First-principles data

AuCuCs$_2$F$_8$ (No. 71) by DFT-HSE06 -> calculated band gap 3.49 eV
RuMg$_2$Na$_3$O$_6$ (No. 12) by DFT-HSE06 -> calculated band gap 2.90 eV